First-principles data

[HSE06 on r²SCAN geometries] amorphous ternary oxide containing indium and gallium in a mole ratio of 1 to 2, O atom (neighbours Ga at 1.84 Å (which has 4 O), Ga at 1.90 Å (4 O), Ga at 1.93 Å (4 O); 3.87 Å from the defect) at an O vacancy (charge +2; the missing O was bonded to 2 In and 1 Ga; nearest metals Ga at 2.2 Å, In at 2.5 Å, Ga at 2.5 Å, In at 2.9 Å and In at 3.5 Å) (remark: such values missed their lab check; a learned potential made the glass): ¹⁷O quadrupole coupling constant (C_Q) = 6.21 MHz, EFG asymmetry parameter η = 0.26
[r²SCAN with semicore states] a-InGaZnO (In:Ga:Zn = 1:4:1), O atom (bonded to 3 Ga at 1.84 to 1.91 Å) (the 2nd highest in coupling of 3 such), defect-free, quenched sample 4 (remark: such values missed their lab check; a learned potential made the glass): ¹⁷O quadrupole coupling constant (C_Q) = 6.08 MHz
[HSE06 on r²SCAN geometries] amorphous ternary oxide containing indium and zinc in a mole ratio of 1 to 2, O atom (bonded to 2 In and 2 Zn; 3.02 Å from the defect) at an O vacancy holding one H (charge +1; as H on metal; the missing O was bonded to 2 In and 2 Zn; nearest metals Zn at 2.0 Å, In at 2.1 Å, Zn at 2.1 Å, In at 2.5 Å and Zn at 2.9 Å) (remark: such values missed their lab check; a learned potential made the glass; the sign means little, as η is near 1): ¹⁷O quadrupole coupling constant (C_Q) = 2.97 MHz
[HSE06 on r²SCAN geometries] amorphous ternary oxide containing indium and gallium in a mole ratio of 2 to 1, O atom (bonded to 2 In and 1 Ga; 2.66 Å from the defect) at interstitial H (charge -1; as H on metal; nearest metals In at 1.9 Å, In at 1.9 Å, Ga at 2.6 Å, In at 3.2 Å and Ga at 3.3 Å) (remark: such values missed their lab check; a learned potential made the glass; usually not the lowest form at this charge; includes a lasting rearrangement of the glass): ¹⁷O quadrupole coupling constant (C_Q) = 5.78 MHz
[r²SCAN with semicore states] amorphous Ga-Zn oxide (Ga:Zn = 2:1), O atom (bonded to 2 Ga and 1 Zn at 1.83 to 2.01 Å), defect-free, quenched sample 5 (remark: such values missed their lab check; a learned potential made the glass): ¹⁷O quadrupole coupling constant (C_Q) = 5.16 MHz
[LAK on r²SCAN geometries] amorphous ternary oxide containing indium and gallium in a mole ratio of 1 to 5, O atom (bonded to 1 In and 2 Ga; 3.42 Å from the defect) at interstitial H (charge -1; as H on metal; nearest metals Ga at 1.5 Å, In at 2.3 Å, Ga at 2.3 Å, Ga at 3.5 Å and Ga at 3.5 Å) (remark: such values missed their lab check; a learned potential made the glass; usually not the lowest form at this charge; includes a lasting rearrangement of the glass): ¹⁷O quadrupole coupling constant (C_Q) = 5.22 MHz
[HSE06 on r²SCAN geometries] amorphous Ga-Zn oxide (Ga:Zn = 1:1), O atom (bonded to 1 Ga and 2 Zn; 3.44 Å from the defect) at an O vacancy holding two H (charge +2; as one H on metal and a hydroxyl; the missing O was bonded to 2 Ga and 1 Zn; nearest metals Zn at 1.7 Å, Ga at 1.8 Å, Ga at 3.0 Å, Ga at 3.1 Å and Ga at 3.6 Å) (remark: such values missed their lab check; a learned potential made the glass; includes a lasting rearrangement of the glass): ¹⁷O quadrupole coupling constant (C_Q) = 4.29 MHz
[LAK on r²SCAN geometries] amorphous ternary oxide containing indium and zinc in a mole ratio of 2 to 1, O atom (bonded to 3 In and 1 Zn at 2.09 to 2.20 Å), defect-free, quenched sample 3 (remark: such values missed their lab check; a learned potential made the glass): ¹⁷O quadrupole coupling constant (C_Q) = 3.15 MHz
[LAK on r²SCAN geometries] amorphous Ga2O3, O atom (bonded to 3 Ga; 2.66 Å from the defect) (the higher in coupling of 2 such) at an O vacancy holding one H (charge -1; as H on metal; the missing O was bonded to 3 Ga; nearest metals Ga at 1.5 Å, Ga at 1.8 Å, Ga at 2.2 Å, Ga at 3.3 Å and Ga at 3.4 Å) (remark: such values missed their lab check; a learned potential made the glass; metals trap two of the electrons): ¹⁷O quadrupole coupling constant (C_Q) = 6.37 MHz
[r²SCAN with semicore states] amorphous In-Ga-Zn oxide (In:Ga:Zn = 2:3:1), O atom (bonded to 1 In, 2 Ga and 1 Zn at 1.94 to 2.24 Å), defect-free, quenched sample 5 (remark: such values missed their lab check; a learned potential made the glass): ¹⁷O quadrupole coupling constant (C_Q) = -1.00 MHz
[LAK on r²SCAN geometries] amorphous In-Zn oxide (In:Zn = 5:1), O atom (bonded to 1 In and 3 Zn; 2.61 Å from the defect) at an O vacancy holding one H (charge -1; as H on metal; the missing O was bonded to 3 In; nearest metals In at 1.9 Å, In at 2.0 Å, In at 3.4 Å, In at 3.5 Å and Zn at 3.5 Å) (remark: such values missed their lab check; a learned potential made the glass; it may ionize in a larger cell; metals trap two of the electrons, and in HSE06 such forms are almost never as stable as charge +1): ¹⁷O quadrupole coupling constant (C_Q) = -2.48 MHz
[r²SCAN with semicore states] amorphous ternary oxide containing gallium and zinc in a mole ratio of 5 to 1, O atom (bonded to 3 Ga at 1.82 to 2.12 Å), defect-free, quenched sample 5 (remark: such values missed their lab check; a learned potential made the glass): ¹⁷O quadrupole coupling constant (C_Q) = 5.30 MHz
[r2SCAN meta-GGA] a-InGaZnO (In:Ga:Zn = 3:2:1), O atom (bonded to 1 Ga and 2 Zn; 3.56 Å from the defect) at interstitial H (charge -1; as H on metal; nearest metals In at 1.8 Å, In at 1.9 Å, Zn at 3.0 Å, In at 3.2 Å and Ga at 3.2 Å) (remark: such values missed their lab check; a learned potential made the glass; usually not the lowest form at this charge; includes a lasting rearrangement of the glass): ¹⁷O quadrupole coupling constant (C_Q) = 4.48 MHz, EFG asymmetry parameter η = 0.82
[r2SCAN meta-GGA] amorphous Ga-Zn oxide (Ga:Zn = 1:2), O atom (bonded to 1 Ga and 2 Zn; 3.77 Å from the defect) at an O vacancy holding one H (charge -1; as H on metal; the missing O was bonded to 1 Ga and 3 Zn; nearest metals Ga at 1.8 Å, Zn at 2.1 Å, Zn at 2.2 Å, Zn at 2.8 Å and Zn at 3.2 Å) (remark: such values missed their lab check; a learned potential made the glass; metals trap two of the electrons, and in HSE06 such forms are almost never as stable as charge +1; the sign means little, as η is near 1): ¹⁷O quadrupole coupling constant (C_Q) = 4.65 MHz, EFG asymmetry parameter η = 0.95
[HSE06 on r²SCAN geometries] low-density a-InGaZnO4 (ρ = 5.24 g/cm³), O atom (bonded to 2 Ga and 1 Zn; 3.36 Å from the defect) at interstitial H (charge -1; as a hydroxyl; nearest metals Zn at 2.6 Å, In at 2.7 Å, Ga at 3.4 Å, Ga at 3.5 Å and Zn at 3.6 Å) (remark: such values missed their lab check; a learned potential made the glass; metals trap two of the electrons, and in HSE06 such forms are almost never as stable as charge +1; includes a lasting rearrangement of the glass): ¹⁷O quadrupole coupling constant (C_Q) = 3.99 MHz
[r²SCAN with semicore states] amorphous In-Ga-Zn oxide (In:Ga:Zn = 5:1:3), O atom (bonded to 3 In at 2.08 to 2.10 Å), defect-free, quenched sample 6 (remark: such values missed their lab check; a learned potential made the glass): ¹⁷O quadrupole coupling constant (C_Q) = 4.15 MHz